Task: estimate the PET-MAD-S 1.6 (machine-learned potential) result for Nb₃W₂Mo₄ (P3̄m1).
Answer: minimum optical phonon frequency ω_min at the Γ point (imaginary modes negative) 97.33 cm⁻¹

Task: estimate the GGA-PBEsol result for Ca2Rh6B (Fm-3m).
Answer: minimum optical phonon frequency ω_min at the Γ point (imaginary modes negative) 90.97 cm⁻¹

Q: What does GGA-PBEsol give for Y₅Pd₄Ga (P4/mmm)?
A: The minimum optical phonon frequency ω_min at the Γ point (imaginary modes negative) is 39.99 cm⁻¹.

Task: estimate the PET-OMAD-S (machine-learned potential) result for LaPt₂PdSi₂ (P3̄m1).
Answer: minimum optical phonon frequency ω_min at the Γ point (imaginary modes negative) 85.61 cm⁻¹

Q: What does PET-OMat-S (machine-learned potential) give for Sc3GeS2 (Immm)?
A: The minimum optical phonon frequency ω_min at the Γ point (imaginary modes negative) is 125.0 cm⁻¹.

Q: What does rVV10 give for In₃GaSe₃S (Pm)?
A: The minimum optical phonon frequency ω_min at the Γ point (imaginary modes negative) is 37.13 cm⁻¹.

Task: estimate the GGA-PBEsol result for W₄Mn (I4/m).
Answer: minimum optical phonon frequency ω_min at the Γ point (imaginary modes negative) 140.1 cm⁻¹

Task: estimate the GGA-PBEsol result for Y2IrSi2 (C2/m).
Answer: minimum optical phonon frequency ω_min at the Γ point (imaginary modes negative) 85.08 cm⁻¹

Q: What does PET-MAD-S 1.6+D3(BJ) (machine-learned potential) give for Ga₅N₂P₂As (Imm2)?
A: The minimum optical phonon frequency ω_min at the Γ point (imaginary modes negative) is 72.36 cm⁻¹.

Task: estimate the GGA-PBEsol result for Nb5Mn (P4/mmm).
Answer: minimum optical phonon frequency ω_min at the Γ point (imaginary modes negative) 63.59 cm⁻¹

Task: estimate the PET-OMat-S+D3(BJ) (machine-learned potential) result for CdZn4SeTe4 (R3m).
Answer: minimum optical phonon frequency ω_min at the Γ point (imaginary modes negative) 19.46 cm⁻¹

Task: estimate the GGA-PBEsol result for YZr2Zn9 (R-3m).
Answer: minimum optical phonon frequency ω_min at the Γ point (imaginary modes negative) 93.68 cm⁻¹

Task: estimate the N12 result for RhCo₃ (P4/mmm).
Answer: minimum optical phonon frequency ω_min at the Γ point (imaginary modes negative) 151.8 cm⁻¹

Task: estimate the GGA-PBEsol result for Rh₂AgZn₃ (Cmmm).
Answer: minimum optical phonon frequency ω_min at the Γ point (imaginary modes negative) 78.88 cm⁻¹

Q: What does PET-MAD-S 1.6 (machine-learned potential) give for MoSiC₂ (R3m)?
A: The minimum optical phonon frequency ω_min at the Γ point (imaginary modes negative) is 174.9 cm⁻¹.

Task: estimate the PET-OMat-S (machine-learned potential) result for Y₂MnAsO₈ (I4̄m2).
Answer: minimum optical phonon frequency ω_min at the Γ point (imaginary modes negative) 106.3 cm⁻¹